[r²SCAN] GaSi₂ (space group No. 166): E_form = 0.04 eV atom⁻¹
[r2SCAN+rVV10] RbLiAg2Cl4 (space group I222): E_form = -1.42 eV atom⁻¹
[r²SCAN] GaSb₃O₆ (space group No. 2): E_form = -1.56 eV atom⁻¹
[r2SCAN+U] BaCu₂O₃ (space group No. 141): E_form = -1.51 eV atom⁻¹
[r²SCAN] LaSi2N3 (space group P21/c), no spin: E_form = -1.36 eV atom⁻¹
[r²SCAN] Y₃NiHfN₅ (space group No. 160): E_form = -1.48 eV atom⁻¹
[r2SCAN+rVV10] PtGaTaTe5 (space group C2/m): E_form = -0.38 eV atom⁻¹
[r²SCAN] CoPd₅Si₂ (space group No. 11): E_form = -0.47 eV atom⁻¹